First-principles data

Formula, Case, Theory, Remark, Quadrupole coupling C_Q of ¹⁷O [MHz]
amorphous form of InGaZnO4, "O atom (bonded to 2 Ga and 1 Zn at 1.82 to 2.00 Å), defect-free, quenched sample 2", r²SCAN with semicore states, such values missed their lab check; a learned potential made the glass, 4.26
"amorphous mixed oxide of indium, gallium and zinc in the atomic proportions 4:2:3", "O atom (bonded to 2 In and 2 Ga; 3.72 Å from the defect) at interstitial H (charge +1; as a hydroxyl; nearest metals Zn at 2.3 Å, Zn at 2.4 Å, Zn at 2.4 Å, In at 2.5 Å and Ga at 3.0 Å)", HSE06 on r²SCAN geometries, such values missed their lab check; a learned potential made the glass, 3.55